DFT-HSE06 gives the Zn–F complex (Zn_Si–F_i) in Si (charge 0, spin 1/2, about Cs symmetry, nucleus: Si with 4 Si at 2.35 to 2.36 Å, 6.09 Å from the atom with the most spin, mean of 2 alike) (remark: the isotropic part lacks core polarization) an isotropic hyperfine interaction with the ²⁹Si nucleus of -9.39 MHz and a ²⁹Si dipolar hyperfine coupling T (A∥ = a_iso + 2T) of -3.37 MHz.
DFT-HSE06 predicts that the C–vacancy complex (C_Si–V_N) in beta-Si3N4 (charge -2, spin 1/2, on the N site with 3 Si at a mean 1.74 Å, about C1 symmetry, nucleus: Si with 4 N at 1.72 to 1.77 Å, 3.05 Å from the atom with the most spin) (remark: the isotropic part lacks core polarization) has an isotropic hyperfine interaction with the ²⁹Si nucleus of -24.3 MHz and a ²⁹Si dipolar hyperfine coupling T (A∥ = a_iso + 2T) of -2.62 MHz.
PBEsol on HSE06 geometries predicts that the vacancy–vacancy complex (V_C–V_Si) in 4H-SiC (4H polytype, charge +1, spin 3/2, on the hexagonal site of C and the hexagonal site of Si, about C3v symmetry, nucleus: Si with 4 C at 1.88 to 1.89 Å, 4.61 Å from the atom with the most spin, mean of 3 alike) (remark: a state with opposed spins is lower; not HSE06's ground state; not a gapped ground state in this method; the isotropic part lacks core polarization) has an isotropic hyperfine interaction with the ²⁹Si nucleus of -1.91 MHz and a ²⁹Si dipolar hyperfine coupling T (A∥ = a_iso + 2T) of -0.50 MHz.
DD-PBE0 on HSE06 geometries gives C substituting for O (C_O) in α-quartz SiO2 [P3221] (charge +1, spin 1/2, about C1 symmetry, nucleus: Si with 3 O at 1.58 to 1.86 Å and 1 C at 1.84 Å, part of the defect, 1.84 Å from the atom with the most spin) (remark: this charge is never the stable one; the isotropic part lacks core polarization) an isotropic hyperfine interaction with the ²⁹Si nucleus of 64.4 MHz and a ²⁹Si dipolar hyperfine coupling T (A∥ = a_iso + 2T) of -3.04 MHz.